First-principles data

When hexagonal SrRh<sub>2</sub>Sn (P6<sub>3</sub>/mmc) is calculated with r2SCAN meta-GGA, the V/N is 22.9 Å³ per atom.
We ran HSE06 hybrid DFT on monoclinic Na<sub>2</sub>NpSbTe<sub>4</sub> (P2/m) and found that its computed min. direct gap is 1.61 eV.
When tetragonal Ca<sub>2</sub>Pt<sub>3</sub>AuSi<sub>4</sub> (P-4m2) is calculated with r2SCAN meta-GGA, the hyperbolic window width is 0.00 eV and the avg. Im ε<sub>inter</sub> for λ from 800 to 2500 nm is 40.
When monoclinic FeAgSb<sub>6</sub> (C2/m) is calculated with r2SCAN+rVV10, the minimum iron–antimony bond distance d<sub>min</sub> is 2.51 Å and the minimum silver–antimony bond distance d<sub>min</sub> is 2.72 Å.
When orthorhombic Ba<sub>2</sub>Si (Pnma) is calculated with r2SCAN meta-GGA, the average atomic basin volume of barium from Bader analysis is 32.7 Å^3 and the average atomic basin volume of silicon from Bader analysis is 50.4 Å^3.
When Na2TmSbSe4 (P2/m) is calculated with HSE06 hybrid DFT (remark: 4f levels left out), the computed min. direct gap is 1.92 eV, the computed electronic band gap E<sub>g</sub> with SOC included is 1.70 eV and the computed smallest same-k valence-to-conduction gap with SOC is 1.85 eV.
We ran r2SCAN meta-GGA on orthorhombic Ca<sub>3</sub>Mg<sub>2</sub>In<sub>3</sub> (Immm) and found that its ε<sub>2</sub>^inter(3 eV) is 10 and its ε<sub>2</sub>^inter(5 eV) is 3.7.
When orthorhombic HfGe<sub>2</sub> (Fddd) is calculated with r2SCAN meta-GGA, the G-modulus is 88.3 GPa, the E is 214 GPa, the Poisson coefficient is 0.21, the D<sub>calc</sub> is 10.2 g/cc, the hydrostatic bulk modulus is 121 GPa and the universal anisotropy is 0.30.
When C12H14N2O2S (P21) is calculated with r2SCAN+rVV10, the V/N is 8.9 Å³ per atom.
We ran r2SCAN meta-GGA on Mn2Au5 (C2/m) and found that its average Mn Bader charge is 1.04 e and its average Au Bader charge is -0.42 e.
We ran r2SCAN meta-GGA on orthorhombic Ir<sub>6</sub>Ga<sub>5</sub>Al (Immm) and found that its average Ir Bader charge is -1.11 e, its average Ga Bader charge is 0.88 e and its average Al Bader charge is 2.26 e.
We ran r2SCAN+U on pyroxene CaMnGe<sub>2</sub>O<sub>6</sub> and found that its incompressibility is 100 GPa.